DFT results

- alpha-quartz SiO2 in P3221, S on O's site next to Zr on Si's site, net spin 1 μB at charge -1 and 0 μB at charge -2: DD-r2SCAN (remark: it has rearranged away from the named sites) ΔQ in the one-dimensional configuration coordinate diagram (-1/-2) 10.57 amu^½ Å, ΔR_max between charge states -1 and -2 0.90 Å
- single chromium adatom at the B-type step edge, with its triangular microfacet, on silver (111): transition-state theory on PBEsol with r2SCAN+rVV10's prefactor (remark: the same calculation in r2SCAN+rVV10 missed its lab check on barriers) downhill hop rate across the step edge, per path, 25 °C 21000 s⁻¹, downhill hop rate across the step edge, per path, 100 °C 850000 s⁻¹, downhill hop rate across the step edge, per path, 250 °C 5.6e+07 s⁻¹, downhill hop rate across the step edge, per path, 400 °C 5.7e+08 s⁻¹
- GaN(10-10) facet whose top Ga atoms each carry one OH and whose top N atoms each carry one H, etch step *NH + HI(g) → I (on 1 Ga) + *NH-H (HI splitting its H-I bond), computational cell spanning 0.99 nm² in the surface plane: r2SCAN+rVV10 (remark: charges from the smooth valence density) total Bader charge of the atoms that came from the gas (after the step, with any gaseous product gone) -0.07 e
- Ge(100)-(2×1), with one H on each dimer atom, after adsorbing 2.3 HF per nm², 1.28 nm² cell: r2SCAN+rVV10 (remark: a rebuilt layer, which a real surface needn't reach) initial-state mean Bader charge of the surface germanium atoms that go on to bond 1 added H 0.31 e, average Bader charge on surface Ge atoms with 1 added H, after surface modification 0.64 e, pre-modification average Ge–Ge back-bond distance (bonds that remain unbroken) at surface Ge sites that bind 1 added H 2.447 Å, average length of the unbroken Ge–Ge back bonds after surface modification, for surface Ge atoms with 1 added H attached 2.431 Å
- MeOH adsorbed on bare anatase TiO2(001), coverage 0.78 per nm², intact: HSE06-D3//r2SCAN+rVV10 (remark: the real surface's reconstruction is left out; the surface is metastable, as it has a lower form; at best metastable, as a reacted form is lower in r2SCAN+rVV10) adsorption energy (negative if bound) -1.05 eV
- zinc-blende ZnS(110), with one H2S for each top Zn, a third of them split into SH and H, band of the S-H stretch of weakly hydrogen-bonded SH2 bonded to Zn (the higher in wavenumber of 2 such; one mode per cell) at the reacting site after the step S-H* + MoO2Cl2 → S-MoO2Cl* + HCl, 1.2 nm² cell: rev-vdW-DF2 (remark: not checked against measurements; the product may have lower forms) IR band intensity per simulation cell (electric field along the surface normal) 3.4 km/mol
- hexagonal La2O3 in P-3m1, Al on La's site next to Sr on La's site, charge 0, spin 1/2, about C1 symmetry, nucleus: O with 5 La at 2.63 to 2.79 Å and 3 O at 2.74 to 2.98 Å, with the most spin: r2SCAN on HSE06 geometries (remark: a lower, rearranged state exists; in a test radical the isotropic part was over 25% off the all-electron value) Fermi contact hyperfine coupling a_iso of ¹⁷O -88.8 MHz, axial component of the ¹⁷O hyperfine tensor, (A∥ − A_iso)/2 -110 MHz
- Mo2C in No. 60, vacancy-mediated migration of tantalum, on the Mo site, paired with a V_Mo, axes a < c < b: PBEsol on r2SCAN geometries (remark: the same calculation in r2SCAN missed its lab check) extrinsic diffusion activation energy (fixed vacancy concentration) 2.74 eV